{"formula": "clean ruthenium (0001) versus OH-terminated amorphous SiO2 (4.1 OH/nm²)", "case": "initial uptake of RuO4 after the inhibitor butanal (100 Pa; a layer with a one-molecule gap in each cell wherever it stays), at 10 Pa precursor", "xc": "transition-state theory on r2SCAN+rVV10 (no better than guessing on published processes)", "remark": "this method missed its lab check on sticking probabilities; first steps on ideal surfaces, not a film's selectivity; one patch of a glass that a learned potential made; the limits are for a further step that takes 1 s or no time; the slab has a lower form; this approach missed its lab check on selectivity; uptake on Ru(0001) may be too high", "lower limit of log10 r_uptake(Ru(0001)) − log10 r_uptake(SiO2) at 150 °C": 11.3, "lower limit of log10 r_uptake(Ru(0001)) − log10 r_uptake(SiO2) at 250 °C": 10.0, "lower limit of log10 r_uptake(Ru(0001)) − log10 r_uptake(SiO2) at 350 °C": 9.1, "upper limit of log10(R_Ru(0001)/R_SiO2) for uptake at 150 °C": 23.4, "upper limit of log10(R_Ru(0001)/R_SiO2) for uptake at 250 °C": 22.0, "upper limit of log10(R_Ru(0001)/R_SiO2) for uptake at 350 °C": 21.1}